According to LDA, Ge2 Sc2 Se5 [P3̄m1] has a cell volume per atom of 22 Å³ per atom.